{"formula": "orthorhombic MnFeGa (101) surface", "sg": "Pnma, orthorhombic", "xc": "DFT-r2SCAN", "work function [eV]": 4.23}
{"formula": "tetragonal ZrCuGeSi (112) surface", "sg": "P4/nmm, tetragonal", "xc": "DFT-r2SCAN", "work function [eV]": 4.46}
{"formula": "monoclinic Ti5Te8 (010) surface", "sg": "C2/m, monoclinic", "xc": "DFT-r2SCAN", "work function [eV]": 4.60}
{"formula": "hexagonal TiCrC2 (10-10) surface", "sg": "P6_3/mmc, hexagonal", "xc": "DFT-r2SCAN", "work function [eV]": 4.23}
{"formula": "orthorhombic CaZn2 (011) surface", "sg": "Imma, orthorhombic", "xc": "DFT-r2SCAN", "work function [eV]": 2.76}
{"formula": "η2-CuAl (010) surface", "sg": "C2/m, monoclinic", "xc": "DFT-r2SCAN", "work function [eV]": 4.74}
{"formula": "cubic BaNbO3 (211) surface", "xc": "DFT-r2SCAN", "work function [eV]": 2.55}
{"formula": "orthorhombic VPd2 (110) surface", "sg": "Immm, orthorhombic", "xc": "DFT-r2SCAN", "work function [eV]": 4.56}